{"compound": "ZrCs2Te3", "space_group": "C2/m, #12", "method": "DFT (PBE)", "atomic volume [Å^3/atom]": 51.7}
{"compound": "Sc2Zr3Si4", "space_group": "P21/c", "method": "DFT (PBE)", "D_calc [g/cc]": 4.74, "cohesive energy E_c [eV/atom]": 5.84, "total density of states (TDOS) at E_F [per eV per atom]": 0.81}
{"compound": "AlCuHf", "space_group": "Cmcm, #63", "method": "r2SCAN meta-GGA", "D_calc [g/cc]": 9.44, "cohesive energy E_c [eV/atom]": 5.02, "total density of states (TDOS) at E_F [per eV per atom]": 0.56}
{"compound": "LiSiBO4", "space_group": "I-4", "method": "HSE06 hybrid DFT", "calculated direct band gap [eV]": 9.00, "D_calc [g/cc]": 2.77, "ΔE vs. competing phases [meV per atom]": 66}
{"compound": "ScF3", "space_group": "I-4, #82", "method": "r2SCAN meta-GGA", "E_f [eV/atom]": -4.10, "expt.": "ScF3 (Pm-3m): formation enthalpy -1629.2 kJ/mol (298 K)"}
{"compound": "Ca4PNCl2", "space_group": "R-3m", "method": "evGW0", "calculated band-gap energy [eV]": 2.43}
{"compound": "BiAuSr", "space_group": "P63mc, #186", "method": "r2SCAN meta-GGA", "E_f [eV/atom]": -0.82}
{"compound": "Fe2MnO2F4", "space_group": "Pnnm, #58", "method": "r2SCAN+U+rVV10", "magnetic moment [μ_B/atom]": 0.00}
{"compound": "Ba2HfZrO6", "space_group": "Fm-3m", "method": "derived from G0W0 with the Bethe-Salpeter equation (from r2SCAN)", "calculated abs(E_g,opt − 5.2 eV) [eV]": 0.25}
{"compound": "AlBiY2O6", "space_group": "Cmc21, #36", "method": "HSE06 hybrid DFT", "calculated direct band gap [eV]": 4.63}
{"compound": "RuCoLa2O6", "space_group": "R-3, #148", "method": "r2SCAN+U", "remark": "the magnetic order is undecided", "magnetic moment [μ_B/atom]": 0.00}
{"compound": "Hf2LaTlS6", "space_group": "Pmc21, #26", "method": "r2SCAN+rVV10", "K_0 [GPa]": 80}
{"compound": "TiAc2O2N2", "space_group": "Imm2, #44", "method": "r2SCANh", "calculated direct band gap [eV]": 2.62, "D_calc [g/cc]": 8.80, "ΔE vs. competing phases [meV per atom]": -31}
{"compound": "Ba2TcO4", "space_group": "I4/mmm", "method": "r2SCAN meta-GGA", "atomic volume [Å^3/atom]": 15.5}
{"compound": "C4N4Se", "space_group": "P21/m, #11", "method": "r2SCAN+D4", "magnetic moment [μ_B/atom]": 0.00}
{"compound": "Na2CO3", "space_group": "Pmmn, #59", "method": "DFT (PBE)", "magnetic moment [μ_B/atom]": 0.00}
{"compound": "brucite Mg(OH)2", "space_group": "P-3m1", "method": "r2SCAN+rVV10", "E_exf [meV/Å^2]": 35.2}
{"compound": "Cs2CdO2", "space_group": "Pbcn", "method": "r2SCAN meta-GGA", "atomic volume [Å^3/atom]": 24.0}
{"compound": "AgPI2F6", "space_group": "P2/m, #10", "method": "r2SCAN meta-GGA", "D_calc [g/cc]": 4.09, "ΔE vs. competing phases [meV per atom]": 0, "cohesive energy E_c [eV/atom]": 3.36}
{"compound": "Sr2TaO4", "space_group": "I4/mmm", "method": "r2SCAN meta-GGA", "atomic volume [Å^3/atom]": 14.6}
{"compound": "MnLi2SiO4", "space_group": "P1, #1", "method": "r2SCAN+U", "calculated band-gap energy [eV]": 3.69}
{"compound": "Ir4Rh3Fe9", "space_group": "Pm-3m, #221", "method": "r2SCAN meta-GGA", "E_f [eV/atom]": -0.18}
{"compound": "Au4Ho", "space_group": "Pmm2, #25", "method": "DFT (PBE)", "shear modulus [GPa]": 21.1}
{"compound": "CoCuLiF6", "space_group": "Pc, #7", "method": "r2SCAN meta-GGA", "magnetic moment [μ_B/atom]": 0.00}